compound, symmetry, theory, remark, formation energy [eV atom⁻¹]
trigonal Hg₃Be₅S₇Se, "P3m1, no. 156", DFT-PBEsol, -, -0.59
tetragonal Nb₅Te₂, "I4/mmm, no. 139", HSE06+D3(BJ), -, -0.32
monoclinic Pt₃CoGe₄, "Pm, no. 6", DFT-PBEsol, -, -0.47
VTiAs2, Pmc21, optB86b-vdW, doubtful: it includes the strain energy of another functional's geometry, -0.68
tetragonal CdZnTiSe₄, "I4̄, no. 82", DFT-r2SCAN, -, -0.89
tetragonal Na₂TcFCl₅, "I4mm, no. 107", r²SCAN+SOC, -, -1.48
cubic Mo₃Zn, "Pm3̄n, no. 223", MS-B86bl, -, 0.05
MgHg5S6, C222, PBEsol+D3, doubtful: it includes the strain energy of another functional's geometry, -0.45
Cu6Hf2TaAs6, P-31m, DFT-r2SCAN, -, -0.35
Sr4P2ClI, R-3m, vdW-DF3-opt2, doubtful: it includes the strain energy of another functional's geometry, -1.72
trigonal SrCu₂GeO₄, "P3₂21, no. 154", MACE-MPA-0+D3(BJ) (machine-learned potential), -, -1.65
triclinic Zn₅CdS₂Se₄, "P1, no. 1", DFT-PBEsol, -, -0.68
tetragonal BeAg₂F₄, "I4̄2m, no. 121", DFT-r2SCAN, -, -2.14
monoclinic Sc₂Sb₂Se₃Te₃, "Pm, no. 6", DFT-r2SCAN, "doubtful: the cells may differ in a second way, such as a distortion that only some of them made, so their differences needn't come from the stated change", -0.49
Co3Ni9O16, P-4m2, PBE+U, -, -1.16
cubic Ni₂CoPb, "F4̄3m, no. 216", DFT-r2SCAN, doubtful, 0.31
orthorhombic MnB₄, "Immm, no. 71", TM, doubtful: it includes the strain energy of another functional's geometry, -0.31
PtTi, P4/mmm, DFT-HSE06, doubtful: it includes the strain energy of another functional's geometry, -0.99
monoclinic Au₈InSn₂, "C2/m, no. 12", DFT-HSE06, -, -0.05
monoclinic TaTiVZrS₈, "P2/m, no. 10", rev-vdW-DF2, -, -1.32
W2Pb2S5Se3, P3m1, rev-vdW-DF2, -, -0.15
MgCd3SeTe3, R3m, DFT-HSE06, doubtful: it includes the strain energy of another functional's geometry, -0.75
monoclinic Cr₃Nb₇, "C2/m, no. 12", SevenNet-l3i5 (machine-learned potential), doubtful: it relaxed to a cell whose proportions differ from the given one's by over 8%, 0.21
cubic Ru₆CoIr, "Pm3̄, no. 200", MACE-MPA-0 (machine-learned potential), -, 0.38